Simulation summary

Formula; Symmetry; System; Theory; Remark; Surface energy [J/m²]
HfGa; Cmcm; (111) surface plane; DFT-PBEsol; -; 1.83
Sr4GeS2; I4_1/amd; (112) surface plane; DFT-r2SCAN; -; 0.66
V8GaC4; C2/m; (201) surface; r2SCAN+rVV10; -; 2.98
Hf6C5; C2/m; (131) surface plane; DFT-r2SCAN; -; 2.00
Ta8Os3Ir5Be3Al3Sn5; R3m; (01-12) surface plane; DFT-r2SCAN; may be polar; 2.25
HfNi4Zn; F-43m; (100) surface plane, NSP calculation; DFT-r2SCAN; -; 2.26
Mg4CdS5; I-4; (132) surface; r2SCAN+rVV10; -; 0.74
Cs2CaHgF6; Fm-3m; (100) surface, another cut; r2SCAN+rVV10; -; 0.63
TiSi17N24; Pm; (10-1) surface plane; DFT-r2SCAN; -; 2.26
SnTaWO7; P2_1/m; (001) surface plane; DFT-r2SCAN; perhaps lowered by a distortion; 0.13
BiNbO4; C2/c; (010) surface plane; DFT-r2SCAN; -; 0.49
Pd5Tl3; C2/c; (011) surface plane; DFT-r2SCAN; -; 0.98
LaOsO3; Pnma; (011) surface plane; DFT-r2SCAN; -; 1.16
LiLaNi; P-62m; (10-10) surface, another cut, no spin; DFT-r2SCAN; -; 0.76
LaYO3; C2; (011) surface plane; DFT-r2SCAN; -; 0.88
θ-CuAl2; I4/mcm; (101) surface plane; DFT-r2SCAN; -; 1.22